Q: What does r²SCAN give for La₈Zn₂Al [No. 12]?
A: The permittivity at 633 nm (ε1) is -11 and the permittivity at 633 nm (ε2) is 24.

Task: estimate the r²SCAN result for BaCu₇Zn₅ [No. 44].
Answer: permittivity at 633 nm (ε1) -17 and permittivity at 633 nm (ε2) 13

Q: What does r²SCAN give for ScPdGa [No. 194]?
A: The permittivity at 633 nm (ε1) is -2.2 and the permittivity at 633 nm (ε2) is 16.

Task: estimate the r²SCAN result for Ba₃Ag₄Ge₂ [No. 12].
Answer: permittivity at 633 nm (ε1) -6.4 and permittivity at 633 nm (ε2) 14

Task: estimate the r²SCAN result for Mo₆Co₇ μ phase.
Answer: permittivity at 633 nm (ε1) -7.3 and permittivity at 633 nm (ε2) 29

Task: estimate the r²SCAN result for Sc₄Rh₃Al₁₆ [No. 123].
Answer: permittivity at 633 nm (ε1) 2.1 and permittivity at 633 nm (ε2) 24

Q: What does r2SCAN+rVV10 give for Y6BiP2Te3 [C2/m]?
A: The permittivity at 633 nm (ε1) is 6.3 and the permittivity at 633 nm (ε2) is 7.2.

Task: estimate the r²SCAN result for CuIn₅ [No. 123].
Answer: permittivity at 633 nm (ε1) -39 and permittivity at 633 nm (ε2) 19

Task: estimate the r²SCAN result for Y₄IrPd₃ [No. 123].
Answer: permittivity at 633 nm (ε1) -5.7 and permittivity at 633 nm (ε2) 9.3

Q: What does r²SCAN give for Mg8AuGa2 [Immm]?
A: The permittivity at 633 nm (ε1) is -18 and the permittivity at 633 nm (ε2) is 38.

Q: What does r²SCAN give for Y₅Rh₂Te [No. 140]?
A: The permittivity at 633 nm (ε1) is 0.74 and the permittivity at 633 nm (ε2) is 16.

Q: What does r²SCAN give for YMg₃Zn₈ [No. 160]?
A: The permittivity at 633 nm (ε1) is -15 and the permittivity at 633 nm (ε2) is 29.